First-principles data

Mg8ScPt6 [R-3, no. 148], neutral Pt monovacancy, 30-atom cell; HSE06; mean density of states in a window of roughly ±0.4 eV centred on EF: 0.331 states/eV per atom
Mg3HfNi4 [P4/mmm], neutral H interstitial, 32-atom cell; r²SCAN+SOC; mean density of states in a window of roughly ±0.4 eV centred on EF: 0.551 states/eV per atom
LaIr2PdAl4 [R-3m, no. 166]; r²SCAN-L (remark: doubtful: it includes the strain energy of another functional's geometry); ΔHf: -0.84 eV atom⁻¹
BiIn3Se6 [P21/m], (010) surface, 8.3 Å film; PBEsol; E_vac − E_CBM: 4.30 eV
RbGaSbH [P3m1, no. 156], neutral Ga on the Sb site, 36-atom cell; M05-2X; calculated maximum bandgap in the neighbourhood of the Fermi energy: 3.168 eV; calculated HOMO-LUMO gap: 3.168 eV
Mg2Cd2S3Se [Cm], (010) surface, 4.1 Å film; sX-LDA; E_vac − E_CBM: 3.60 eV
Cr2TaNbC4 [R-3m]; PBEsol; frequency of the lowest Γ-point optical mode (negative values denote imaginary frequencies): 104.5 1/cm
Cd2ZnWO6 [P2_1/c, no. 14], In dopant on a Zn site, 1 in 4; SG4 (remark: doubtful: it includes the strain energy of another functional's geometry); energy of substitution: 0.54 eV
CrB-type HfPt, neutral Pt on the Hf site, 24-atom cell, Hf-rich; MACE-MPA-0 (machine-learned potential); formation energy: 3.72 eV
CoNi3Cu2(11-20) [P3m1, no. 156], 7.4 Å film; BEEF-vdW (remark: doubtful: it includes the strain energy of another functional's geometry); surface energy: 2.02 J/m²
V3Ag2SbS6 [P-62m, no. 189], neutral vanadium monovacancy, 36-atom cell; r2SCAN; mean density of states in a window of roughly ±0.4 eV centred on EF: 0.500 states/eV per atom
TiPt3, (100) film, about 8 Å thick, with Ir for the outermost Pt; HSE06; calculated energy gap: 0.00 eV
Cd2HgS2Se [Cmc21], (100) surface, 6.3 Å film; r2SCAN; valence band maximum below the vacuum level: 5.98 eV
La2AgIn3(11-20) [P3m1, no. 156], 7.3 Å film; LDA (remark: doubtful: it includes the strain energy of another functional's geometry); surface energy: 1.14 J/m²
CoCrAs2(100) [Pmn2_1, no. 31], 6.9 Å film; PBEsol+DMFT; largest long-lived d-shell local moment in the paramagnetic state: 3.707 μ_B; max. instantaneous d moment: 3.898 μ_B
Ta2TiPt2Se10 [Cm, no. 8], 2D sheet, 2 layers; LDA; mean density of states in a window of roughly ±0.2 eV centred on EF: 0.335 states/eV per atom
ZrCuSn(11-20) [P6_3mc, no. 186], 4.4 Å film; r²SCAN+D3(BJ)-ATM; mean density of states in a window of roughly ±0.2 eV centred on EF: 0.750 states/eV per atom
Ga6N3P2As [Pm], neutral Ga vacancy (site 4 of 6), 24-atom cell; r2SCAN; displacement d_max of the most displaced host atom: 0.801 angstrom
Nb2PdPtGe2 [Pmc2_1, no. 26]; HSE06; V/N: 15.8 Å³/atom
Ti6GeSi2 [P31m, no. 157], Hf dopant on a Ti site (11-fold site), 1 in 18; r²SCAN+rVV10; mean density of states in a window of roughly ±0.4 eV centred on EF: 0.615 states/eV per atom
GaAl2PSb2 [Cm, no. 8]; LDA (remark: doubtful: the k-points may have missed a band edge, or a crossing of bands); calculated maximum bandgap in the neighbourhood of the Fermi energy: 0.452 eV; calculated HOMO-LUMO gap: 0.452 eV
MgCd2Zn3Te6 [Cm, no. 8], neutral Mg on the Zn site (site 1 of 3), 36-atom cell; r²SCAN+D3(BJ); calculated maximum bandgap in the neighbourhood of the Fermi energy: 1.591 eV; calculated HOMO-LUMO gap: 1.591 eV
TaSnSe2 [P-6m2, no. 187]; MACE-MPA-0 (machine-learned potential); bulk modulus: 59 GPa
BaScIrO6 [P312], neutral Li interstitial, 27-atom cell; LDA; maximum site-projected spin moment: 0.001 μ_B